With GGA-PBEsol, we obtain for Na2PtCuAl4Ge2 (I4/mmm) a ΔHf of -0.38 eV atom⁻¹.

With r²SCAN+rVV10, we obtain for BaSn2Te2 (P-3m1) a net spin moment of 0.00 μ_B/atom.

Calculations on CaMgTe2 (R-3m) with HSE06 with spin-orbit coupling where it matters, averaged at 300 K, over all directions yield a HSE06 mean hole effective mass mh* of 0.58 m₀.

Calculations on W2Ni2Pd3 (Immm) with r2SCAN meta-GGA yield a net spin moment of 0.00 μ_B/atom.

With r2SCAN meta-GGA, we obtain for a CsCuThSe3(130) slab (Cmcm) a specific surface energy of 0.38 J m-2.

Calculations on Ba11PbBi8W4O36 (P1) with r2SCAN meta-GGA yield a mean atomic volume of 16.5 Å³ per atom.

With r²SCAN+rVV10, we obtain for alpha-Y2Si2O7 (P-1) an average surface energy γ_avg of the Wulff particle of 0.91 J m-2, an area fraction of the dominant facet family in the Wulff shape of 46 %, a particle flatness (Wulff model) of 2.33, an elongation of the equilibrium crystal habit of 1.05, a sphericity of the equilibrium crystal shape of 0.79 and a formation energy ΔEf for a 5 nm crystallite of -3.398 eV atom⁻¹.

Calculations on interstitial H in MgGaAlO4 (Imma) with r2SCAN meta-GGA yield a H binding energy (one added atom) of -3.12 eV, a change in cell volume induced by one extra hydrogen atom of 2.9 Å³ and a change in total cell magnetisation on addition of one hydrogen atom of 1 μ_B.

With r2SCAN meta-GGA, we obtain for Sc3AsTe (Pnma) a shear modulus of elasticity of 52 GPa and a Young's modulus of elasticity of 128 GPa.

Calculations on a TaNb(211) slab (P42/mmc) with r2SCAN meta-GGA yield a WF of 4.01 eV.

With r²SCAN+U, we obtain for KFeMo2O8 (P-3m1) a ΔHf of -1.98 eV atom⁻¹.

With r2SCAN meta-GGA, we obtain for an Ir2B(20-21) slab (P63/mmc) a WF of 5.33 eV.

Calculations on a Nb4CN2(100) slab (I4/mmm) with the study of adsorption in HSE06+D4 (starting from r²SCAN's structures) yield a H* adsorption energy ΔE_ads (hybrid DFT, HSE06+D4) of -0.85 eV, a N* adsorption energy ΔE_ads (hybrid DFT, HSE06+D4) of -2.43 eV and a difference in adsorption energies ΔE_ads(H) − ΔE_ads(N) from D4-corrected HSE06 of 1.58 eV.

Calculations on KBa7In4Nb4O24 (P-43m) with r2SCAN meta-GGA yield a ρ_calc of 6.43 g cm⁻³, an energy above the lowest-energy combination of other phases of 24 meV atom⁻¹, an E_coh of 5.75 eV atom⁻¹ and a DOS at EF of 0.38 per eV per atom.

Calculations on TlGa25SbAs25 (R3) with r²SCANh yield an energy above the lowest-energy combination of other phases of 21 meV atom⁻¹.

With r2SCAN meta-GGA, we obtain for Mn3B (P42/n) (remark: the magnetic order is undecided) a net spin moment of 0.30 μ_B/atom.